Y$_5$C (R-3m, no. 166), neutral Y vacancy (site 3 of 3), supercell size: 24 atoms; r²SCAN+D3(BJ)+SOC; density of states within about 0.4 eV of the Fermi level: 1.215 states/eV per atom
PdAu$_4$In$_2$ (Cmmm, no. 65); MVS; density of states within about 0.4 eV of the Fermi level: 0.348 states/eV per atom
MgSc2In (Fm-3m), Ca substituting for Mg, 1 in 8; DFT-r2SCAN; density of states within about 0.4 eV of the Fermi level: 0.812 states/eV per atom
NbMo$_7$ (P4/mmm, no. 123), Nb-site vanadium, substitution level 1/4; DFT-HSE06; density of states within about 0.4 eV of the Fermi level: 0.404 states/eV per atom
bcc gold; WC; density of states within about 0.4 eV of the Fermi level: 0.287 states/eV per atom
Sr$_2$IrGa$_2$ (C2/m, no. 12), neutral Ga vacancy (9-fold site), supercell size: 30 atoms; DFT-r2SCAN; density of states within about 0.4 eV of the Fermi level: 0.630 states/eV per atom
CaYPt4In2 (P-6m2), neutral In-on-Y antisite, 32-atom cell; DFT-HSE06; density of states within about 0.4 eV of the Fermi level: 0.366 states/eV per atom
MoAl$_5$ (C2/c, no. 15), Al-site Ag (next to 10 Al and 2 Mo), substitution level 1/30; r²SCAN-L; density of states within about 0.4 eV of the Fermi level: 0.212 states/eV per atom
Sc$_2$Ag$_3$Ga$_2$ (C2/m, no. 12), Ga-site Zn, substitution level 1/8; DFT-HSE06; density of states within about 0.4 eV of the Fermi level: 0.448 states/eV per atom
Hf$_4$Zn$_2$In$_5$ (P2/m, no. 10); DFT-HSE06; density of states within about 0.4 eV of the Fermi level: 0.286 states/eV per atom; shear modulus (Hill average): 61.62 GPa; Young's modulus (Hill average): 153.2 GPa; highest zone-centre vibration of the computed cell: 207.9 cm⁻¹; Poisson's ratio (Hill average): 0.243; longitudinal speed of sound in a polycrystal: 4.176 km/s
SrMgZnGa$_2$ (I-4m2, no. 119); r²SCAN+SOC; density of states within about 0.4 eV of the Fermi level: 0.395 states/eV per atom
Ca$_2$Cu$_3$NiAs$_4$ (P-4m2, no. 115); DFT-PBEsol; density of states within about 0.4 eV of the Fermi level: 0.384 states/eV per atom
CoGaSn (F-43m, no. 216), Ga-site Al, substitution level 1/8; v2-sregTM; density of states within about 0.4 eV of the Fermi level: 0.700 states/eV per atom
Ta$_2$Nb$_2$CN$_3$ (Cm, no. 8), Nb-site Bi (next to 2 C and 4 N), x_Bi = 25%; v2-sregTM; density of states within about 0.4 eV of the Fermi level: 0.345 states/eV per atom
SrRh2B2N (I4/mmm), neutral B-on-N antisite, 30-atom cell; DFT-r2SCAN; density of states within about 0.4 eV of the Fermi level: 0.300 states/eV per atom
SrCu12 (C2/m), neutral Cu vacancy (12-fold site), 26-atom cell; DFT-PBEsol; density of states within about 0.4 eV of the Fermi level: 0.337 states/eV per atom
NiAl$_2$ (I4/mmm, no. 139), Al-site Zn (10-fold site), substitution level 1/20; DFT-HSE06; density of states within about 0.4 eV of the Fermi level: 0.311 states/eV per atom
Pt$_{11}$Al$_5$ (P2/m, no. 10), Pt-site Zn (site 1 of 7), substitution level 1/22; r²SCAN+SOC; density of states within about 0.4 eV of the Fermi level: 0.243 states/eV per atom
Mg$_2$NiSi (P6$_3$/mmc, no. 194), (10-10) facet, 3.5 Å thick layer; DFT-r2SCAN; density of states within about 0.4 eV of the Fermi level: 0.408 states/eV per atom
MnFeNi6 (P4/mmm), neutral Ni vacancy (next to 4 Fe and 8 Ni), 32-atom cell; DFT-r2SCAN; density of states within about 0.4 eV of the Fermi level: 0.539 states/eV per atom; spin polarisation near the Fermi level: -42.43 %; net spin moment of the cell: 42.01 μB; largest spin moment on one atom: 3.610 μB
Y$_8$P$_3$Se$_4$S (R-3m, no. 166), Y-site Sc (next to 2 P, 1 S and 3 Se), substitution level 1/16; r²SCAN+SOC; density of states within about 0.4 eV of the Fermi level: 0.343 states/eV per atom
Ta$_2$Nb$_5$ (I4/mmm, no. 139), neutral Nb vacancy (site 1 of 3), supercell size: 35 atoms; GAM; density of states within about 0.4 eV of the Fermi level: 1.381 states/eV per atom
Ba2Ag3InAl4 (P-4m2); DFT-HSE06; density of states within about 0.4 eV of the Fermi level: 0.473 states/eV per atom
TaCoNiSi$_3$ (R3m, no. 160); SG4 (remark: doubtful: the average over energy may be far from the value at the Fermi level itself, and can even change the other way); density of states within about 0.4 eV of the Fermi level: 0.271 states/eV per atom
Ta$_3$Nb$_2$C$_2$N$_3$ (P3m1, no. 156); DFT-HSE06; density of states within about 0.4 eV of the Fermi level: 0.362 states/eV per atom
Sr$_2$MgRh$_4$Ge$_3$ (P-4m2, no. 115), neutral Ge vacancy (5-fold site), supercell size: 30 atoms; optPBE-vdW; density of states within about 0.4 eV of the Fermi level: 0.427 states/eV per atom
La$_5$Sn$_3$Cl (P6$_3$/mcm, no. 193), neutral interstitial N atom, supercell size: 36 atoms; HISS (remark: doubtful: the average over energy may be far from the value at the Fermi level itself, and can even change the other way); density of states within about 0.4 eV of the Fermi level: 0.539 states/eV per atom
Mg$_2$RhSn (P6$_3$/mmc, no. 194), Rh-site Au, substitution level 1/8; BEEF-vdW; density of states within about 0.4 eV of the Fermi level: 0.308 states/eV per atom
Mg$_2$ScPd$_3$ (P4/mmm, no. 123); MS-PBEl; density of states within about 0.4 eV of the Fermi level: 0.428 states/eV per atom
Ni9Zn2Sb (P4/mmm), P substituting for Sb, 1 in 4; DFT-PBEsol; density of states within about 0.4 eV of the Fermi level: 1.062 states/eV per atom; spin polarisation near the Fermi level: -28.68 %; net spin moment of the cell: 9.68 μB; largest spin moment on one atom: 0.432 μB
VNbCSn (P-3m1), neutral C vacancy (next to 6 V), 32-atom cell; DFT-r2SCAN; density of states within about 0.4 eV of the Fermi level: 0.541 states/eV per atom
CaMg$_3$Al$_8$ (P3m1, no. 156), neutral Al vacancy (site 3 of 4), supercell size: 36 atoms; DFT (LDA); density of states within about 0.4 eV of the Fermi level: 0.432 states/eV per atom